Simulation summary

Crystal, Symmetry, Functional, Volume [Å³/atom]
Ag4InSn2Sb, I4/mmm, vdW-DF2, 28.0
As₂Au₂K₃Na, Pm, PET-OMAD-S (machine-learned potential), 27.2
ZrPd2Sb, P63/mmc, DFT (PBEsol), 18.2
KRbTeZn, F4̄3m, AM05, 34.7